First-principles data

TASK on r²SCAN+rVV10 geometries gives an orthorhombic (Pca2_1) Hf₀.₅Zr₀.₅O₂(111) ferroelectric capacitor with Ru(0001) electrodes at zero bias (6 cation planes thick, ordered alloy, hcp Ru strained to fit the film, abrupt single-domain model, polarization counted from cubic fluorite, with Nb in place of the metal of the electrode's first plane at its top interface, polarized toward the top interface) (remark: the same calculation in HSE06 missed its lab check; the film became distorted at an interface) an electron barrier height for polarization directed away from the interface of 2.12 eV, an electron Schottky barrier height with polarization pointing toward the interface of 1.49 eV, a p-type SBH (polarization away from the interface) of 3.20 eV and a hole Schottky barrier height with polarization pointing toward the interface of 3.83 eV.

TASK gives V_Ge near the SiO₂/Si₀.₇₅Ge₀.₂₅(110) interface with Si₀.₇₅Ge₀.₂₅ coherently strained to Si (2.9 Å into the Si0.75Ge0.25 from interface 1, at a site bonded to 1 Ge + 3 Si) (remark: one site in one model; the same calculation in HSE06 missed its lab check) an ε(-1/-2) − E_VBM, Si₀.₇₅Ge₀.₂₅ of 0.73 eV.

rev-vdW-DF2 with HSE06 band edges gives Ba(Cd) in hawleyite (cadmium(II) sulfide) (with the pure elements as reservoirs) (remark: not converged with the cell's size; not checked against measurements) an E_form (EF at midgap) of -1.97 eV and a q minimizing the formation energy E_f(q) at EF = Eg/2 above the VBM of 0.00 e.

r²SCAN on r²SCAN+rVV10 geometries predicts that the reaction Si-C + HBr → Si-Br + H-C of one molecule with one Si-C bond in SiCO glass without hydrogen (carbon content 9 at.%, represented by Si₄₂C₁₀O₆₄) (at one 1.97 Å bond picked for a low transition state, with the attacked Si bonded to 2 O and 2 C, and the leaving C to 4 Si at angles of 84°, 104° and 129° to the bond) (remark: not checked against measurements; the glass is a bond-switching model) has a pre-reaction complex (PRC) formation energy from the free gas molecule and the empty glass host of 0.05 eV.

r2SCAN meta-GGA gives Ta(Zr) in orthorhombic lead zirconium oxide (remark: the spin is unsure) a number of unpaired spins in charge state +1 of 0.0 and a number of unpaired spins in charge state -3 of 0.0.

r²SCAN+rVV10 gives perovskite KTaO3 with 1 Nb for Ta in 8 formula units (stress-free) (remark: not checked against measurements) an energy with respect to 0.875 KTaO₃ + 0.125 KNbO₃ in their perovskite phases of 4.4 meV per formula unit.

HSE06 hybrid DFT gives the (Nb(Zr) + Ga(Zr)) complex in baddeleyite (zirconium oxide) (in its lowest form at each charge) (remark: not checked against measurements) a minimum principal component of the elastic dipole tensor for q = 0 (positive = expansive) of -14.9 eV, a P2 (q = 0), elastic dipole tensor eigenvalue with P1 ≤ P2 ≤ P3 (positive for expansion) of -9.5 eV and a P1 in the 0 charge state (elastic dipole principal values ordered P1 ≥ P2 ≥ P3, positive for dilatation of the crystal) of -3.7 eV.

r²SCAN+rVV10 + transition-state theory with a kT/h prefactor gives V_O near the interface of orthorhombic HfO₂ with its (100) face on amorphous SiO₂ (1.9 Å into the amorphous SiO2 from interface 1, total charge 0, reaction: Si-Si + H2 → Si-H + H-Si) (remark: one path at one site in one model; may include a change elsewhere in the stack; the products have a lower arrangement; not checked against measurements) a log10 of the reverse-reaction rate per second with zero-point vibrational energy correction, 125 °C of -10.3 and a log10 of the reverse-reaction rate per second with zero-point vibrational energy correction, 400 °C of -0.6.